Simulation summary

According to PBEsol ΔSCF on r²SCAN+rVV10 geometries, an F atom (bonded to 2 Hf of the surface; one of 2 alike) of reacted XeF2 (split into Xe (on Hf) and 2 × F (on Hf)) on bare monoclinic HfO2(001) (coverage 0.95 per nm²) (remark: not checked against measurements; the surface is metastable, as it has a lower form; other products may be lower) has a F 1s binding energy shift relative to F bonded to Xe in gas-phase XeF₂ of -1.12 eV.
At the r²SCAN level, O interstitial at an a-type TED in GaN [P6₃mc, No. 186] (Burgers vector 1/3⟨11-20⟩, line along [0001], glide plane (1-100), core structure: 5/7 ring, one defect per 10.4 Å of line) (remark: this method missed its lab check in Si) shows a defect–dislocation binding energy at E_F = E_V + 1.14 eV, positive for attraction of 4.20 eV and a defect–dislocation binding energy at E_F = E_V + 1.99 eV, positive for attraction of 4.24 eV.
According to DD-RSH-CAM, Ru on Zn's site in MgZn7Se8 [F-43m] (an ordered alloy, on the 4b site with 4 Se neighbours at a mean 2.47 Å) has a nearest-neighbour distance d_NN of Ru (neighbour: Se), charge +2 of 2.35 Å, an off-center distance of the Ru dopant, charge state +2 of 0.04 Å, a nearest-neighbour distance d_NN of Ru (neighbour: Se), charge +1 of 2.39 Å, an off-center distance of the Ru dopant, charge state +1 of 0.07 Å, a nearest-neighbour distance d_NN of Ru (neighbour: Se), charge 0 of 2.56 Å and an off-center distance of the Ru dopant, charge state 0 of 0.01 Å.
According to r²SCAN with a full core hole, an O atom (neighbours In at 2.03 Å (which has 4 O), In at 2.13 Å (6 O), In at 2.15 Å (5 O)) in amorphous In2O3 (defect-free, quenched sample 7, 1 eV broadening, energy scale calibrated to ZnO's measured peak) (remark: not checked against measurements; a learned potential made the glass) has a σ_peak (O K-edge absorption, 1st of 3 peaks) of 0.99 Mb, an O K-edge absorption cross section at the 2nd of 3 peaks of 0.69 Mb and a σ_abs at the 3rd of 3 O K-edge peaks of 0.38 Mb.
At the r²SCAN on HSE06 geometries level, the complex formed by a Ga antisite on the As site and a N-on-As substitution in ZB GaAs (charge -1, spin 1/2, about C1 symmetry, nucleus: As with 4 Ga at 2.46 to 2.51 Å, 3.88 Å from the atom with the most spin) (remark: the isotropic part lacks core polarization; in a test radical the isotropic part was over 25% off the all-electron value) shows a ⁷⁵As isotropic hyperfine coupling constant a_iso of 52.8 MHz and a ⁷⁵As anisotropic hyperfine constant b (A∥ = a + 2b) of 21.2 MHz.
According to rev-vdW-DF2, the reaction TiCpCl3* → TiCpCl2* + Cl* on Al-terminated Al3Ti(110) precovered with 17.1 H per nm² (1.4 nm² cell) (remark: this method missed its lab check on clean surfaces' barriers; the layer rearranges into a higher form than its reference, and a lower one may exist; the search may have missed a lower arrangement of the layer; any barrier to entering the layer is left out) has a TS energy vs. gas-phase reactant of -0.89 eV.
At the rev-vdW-DF2 level, CH₂CH₂I* on Cl-precovered Rh(111), 6.0 Cl nm⁻² (1.01 nm² cell) (remark: this method missed its lab check on clean surfaces) shows a formation energy taking CH₄(g), HI(g) and H₂(g) as reference states of 1.15 eV.
At the PBEsol ΔSCF on r²SCAN+rVV10 geometries level, a C atom (bonded to 3 H and Ga; one of 3 alike) of intact adsorbed GaMe3 on hydroxylated MgO(111), with 13.1 bridging OH per nm² (coverage 1.09 per nm²) (remark: not checked against measurements) shows a C 1s BE shift relative to C coordinated to 3 H and one Ga in trimethylgallium (TMG) vapor of -2.74 eV.